Computed values

According to GGA-PBEsol, ZrKRbF$_{6}$ (space group P312) has an elastic constant C$_{33}$ of 14.31 GPa, an elastic constant C$_{44}$ of 8.16 GPa, a Poisson's ratio (Hill) of 0.300, a polycrystalline longitudinal sound velocity of 3.068 km s⁻¹, a polycrystalline shear wave velocity of 1.639 km s⁻¹ and an elastic-constant Debye temperature T$_{D}$ of 197.5 K.
According to GGA-PBEsol, AlGaO$_{3}$ (space group R$\bar{3}$) has an elastic constant C$_{33}$ of 398.5 GPa, an elastic constant C$_{44}$ of 99.50 GPa, a Poisson's ratio (Hill) of 0.282, a polycrystalline longitudinal sound velocity of 8.575 km s⁻¹, a polycrystalline shear wave velocity of 4.722 km s⁻¹ and an elastic-constant Debye temperature T$_{D}$ of 749.4 K.